First-principles data

| crystal | space group | system | theory | energy relative to the unstrained cell [meV/atom] | uniaxial stress, positive in tension [GPa] |
|---|---|---|---|---|---|
| Au4Cu3In | I4/mmm | +1.6% uniaxial strain along [100] | PET-OMAD-S (machine-learned potential) | 0.559 | 0.710 |